First-principles data

Compound  Space group  System  Functional  IP [eV]
(110)-oriented CsNa2Bi surface  Fm-3m, #225  5.7 Å film  TM  2.08